DFT results

## As1 Cu12 S16 Sb3 in Amm2, no. 38
r²SCAN results
band center ε_4s − E_F of occupied As states: -13.04 eV
As 4p orbital occupancy per atom: 2.7
S 3p orbital occupancy per atom: 4.8
band center ε_3p − E_F of occupied S states: -4.44 eV

## Ba2 Sb2 Te1 in I4/mmm, no. 139
r²SCAN+rVV10 results
band center ε_5s − E_F of occupied Te states: -10.70 eV
Te 5p orbital occupancy per atom: 5.4
band center ε_5p − E_F of occupied Te states: -2.40 eV

## Ga1 Mn1 S5 Sn2 in Cmc21, no. 36
r²SCAN+rVV10 results
band center ε_5s − E_F of occupied Sn states: -5.70 eV
Sn 5p orbital occupancy per atom: 1.7
S 3p orbital occupancy per atom: 4.6
band center ε_3p − E_F of occupied S states: -3.43 eV

## CaGa2Bi2 in R-3m
r²SCAN+rVV10 results
band center ε_6p − E_F of occupied Bi states: -2.88 eV

## ScGeTe in P4/nmm
r²SCAN results
band center ε_5s − E_F of occupied Te states: -11.23 eV
Te 5p orbital occupancy per atom: 4.5
band center ε_5p − E_F of occupied Te states: -2.85 eV

## Ni1 Rb1 S4 U1 in P21/m, no. 11
r²SCAN results
band center ε_5f − E_F of occupied U states: -0.94 eV
S 3p orbital occupancy per atom: 4.5
band center ε_3p − E_F of occupied S states: -3.00 eV

## Se1 Te3 Y4 in R-3m, no. 166
r²SCAN+rVV10 results
band center ε_4p − E_F of occupied Se states: -5.39 eV

## Ag1 Mg1 Se4 Sn2 in P2/m, no. 10
r²SCAN results
band center ε_4p − E_F of occupied Se states: -3.31 eV

## Ce1 Sn1 Te4 Tl2 in P2/m, no. 10
r²SCAN+rVV10 results
band center ε_5p − E_F of occupied Te states: -1.97 eV

## C2 Sn1 Zr3 in P63/mmc, no. 194
r²SCAN results
band center ε_2p − E_F of occupied C states: -3.28 eV

## Ba2 Bi3 Ga1 in Pmm2, no. 25
r²SCAN+rVV10 results
band center ε_6s − E_F of occupied Bi states: -10.80 eV
Bi 6p orbital occupancy per atom: 3.8
band center ε_6p − E_F of occupied Bi states: -2.32 eV

## Cu2 S2 Tl1 in I4/mmm, no. 139
r²SCAN results
band center ε_3p − E_F of occupied S states: -3.55 eV